Simulation summary

formula, symmetry, theory, lowest zone-center optical phonon frequency (negative if imaginary) [cm-1]
ZrPtS2Se2, #156, rev-vdW-DF2, 32.01